{"formula": "ordered Ta0.75Nb0.25W", "sg": "Cmmm", "xc": "DFT-PBEsol", "room-temperature resistivity [μΩ·cm]": 6}
{"formula": "intermetallic Sr2PtAl", "sg": "Amm2", "xc": "DFT-PBEsol", "room-temperature resistivity [μΩ·cm]": 28}
{"formula": "CoGeSi", "sg": "F-43m", "xc": "DFT-PBEsol", "room-temperature resistivity [μΩ·cm]": 16}
{"formula": "intermetallic W2IrCo", "sg": "I4/mmm", "xc": "DFT (r2SCAN)", "room-temperature resistivity [μΩ·cm]": 8}
{"formula": "intermetallic V6RhGa", "sg": "Pm-3", "xc": "DFT (r2SCAN)", "room-temperature resistivity [μΩ·cm]": 96}
{"formula": "Y4Sn2N (yttrium tin nitride)", "sg": "I4/mmm", "case": "using the Y4Ge2N cell parameters", "xc": "DFT (r2SCAN)", "room-temperature resistivity [μΩ·cm]": 82}
{"formula": "Au5InSb (gold indium antimonide)", "sg": "P4/mmm", "xc": "DFT (r2SCAN)", "room-temperature resistivity [μΩ·cm]": 23}
{"formula": "intermetallic PtAu", "sg": "P4/nmm", "case": "SL with (m, n) = (4, 4)", "xc": "DFT-PBEsol", "room-temperature resistivity [μΩ·cm]": 11, "measured": "Au0.5Pt0.5 (alloy): resistivity 43.5 μΩ cm (quenched single-phase solid solution, approximate maximum near 50% Au)"}
{"formula": "intermetallic Ru3Rh2Al5", "sg": "P2/m", "case": "using the Ru3Ni2Al5 cell parameters", "xc": "DFT (r2SCAN)", "room-temperature resistivity [μΩ·cm]": 8}
{"formula": "Zr2AlSi2 (zirconium aluminum silicide)", "sg": "C2/c", "xc": "DFT-PBEsol", "room-temperature resistivity [μΩ·cm]": 27}
{"formula": "Sc3Cu3SiGe2", "sg": "P-62m", "xc": "DFT-PBEsol", "remark": "doubtful", "room-temperature resistivity [μΩ·cm]": 32}
{"formula": "intermetallic V2W", "sg": "I4/mmm", "xc": "DFT-PBEsol", "room-temperature resistivity [μΩ·cm]": 13}
{"formula": "LaIrGe", "sg": "I41md", "xc": "DFT-PBEsol", "room-temperature resistivity [μΩ·cm]": 116}
{"formula": "Hf3N2 (hafnium nitride)", "sg": "R-3m", "case": "using the Ti3N2 cell parameters", "xc": "DFT-PBEsol", "room-temperature resistivity [μΩ·cm]": 25}
{"formula": "intermetallic ZrTaMo2", "sg": "Fm-3m", "case": "using the ZrTaNb2 cell parameters", "xc": "DFT (r2SCAN)", "room-temperature resistivity [μΩ·cm]": 21}
{"formula": "intermetallic Au2AgAl", "sg": "P4/mmm", "case": "using the Au2AgZn cell parameters", "xc": "DFT (r2SCAN)", "room-temperature resistivity [μΩ·cm]": 6}
{"formula": "Hf2ZrN (hafnium zirconium nitride)", "sg": "Immm", "case": "using the Hf2TiN cell parameters", "xc": "DFT (r2SCAN)", "room-temperature resistivity [μΩ·cm]": 29}
{"formula": "SrPt3P", "sg": "I4mm", "xc": "DFT-PBEsol", "room-temperature resistivity [μΩ·cm]": 58}
{"formula": "TiB (titanium boride)", "sg": "I4_1/amd", "xc": "DFT (r2SCAN)", "room-temperature resistivity [μΩ·cm]": 20, "measured": "TiB (Pnma): resistivity 40 μΩ cm (293 K)"}
{"formula": "ZnPtSn", "sg": "F-43m", "case": "on the lattice of MgPtSn", "xc": "DFT (r2SCAN)", "room-temperature resistivity [μΩ·cm]": 10}
{"formula": "Mo3Al2Si4 (molybdenum aluminum silicide)", "sg": "C2", "xc": "DFT-PBEsol", "room-temperature resistivity [μΩ·cm]": 54}
{"formula": "Cu6AlGe (copper aluminum germanide)", "sg": "P-6m2", "xc": "DFT-PBEsol", "room-temperature resistivity [μΩ·cm]": 6}
{"formula": "intermetallic Ta2Pd", "sg": "I4/mcm", "case": "using the Ta2Ni cell parameters", "xc": "DFT-PBEsol", "room-temperature resistivity [μΩ·cm]": 55}
{"formula": "MoGe", "sg": "P213", "xc": "DFT-PBEsol", "room-temperature resistivity [μΩ·cm]": 79}
{"formula": "TiMoInC (titanium molybdenum indium carbide)", "sg": "P6_3mc", "xc": "DFT-PBEsol", "room-temperature resistivity [μΩ·cm]": 26}
{"formula": "intermetallic Li2BaMg2Ga2", "sg": "R-3m", "case": "using the Li2BaMg2Si2 cell parameters", "xc": "DFT-PBEsol", "room-temperature resistivity [μΩ·cm]": 54}
{"formula": "intermetallic IrRh3", "sg": "I4/mmm", "xc": "DFT (r2SCAN)", "room-temperature resistivity [μΩ·cm]": 6}
{"formula": "intermetallic ScIrRh6", "sg": "Fm-3m", "xc": "DFT-PBEsol", "room-temperature resistivity [μΩ·cm]": 8}
{"formula": "B1 TaC", "case": "applied [001]–[110] shear of +1.5%", "xc": "DFT (r2SCAN)", "remark": "doubtful", "room-temperature resistivity [μΩ·cm]": 20, "measured": "unstrained TaC (NaCl type, Fm-3m): resistivity 30 μΩ cm"}
{"formula": "intermetallic CuTaAl6", "sg": "P4/mmm", "xc": "DFT-PBEsol", "room-temperature resistivity [μΩ·cm]": 27}
{"formula": "intermetallic Ca2ZnGa3Al4", "sg": "P-4m2", "xc": "DFT (r2SCAN)", "room-temperature resistivity [μΩ·cm]": 24}
{"formula": "NiAs-type AuSn", "xc": "DFT (r2SCAN)", "room-temperature resistivity [μΩ·cm]": 12, "measured": "resistivity 10 μΩ cm (nickel arsenide structure, 298 K, approximate)"}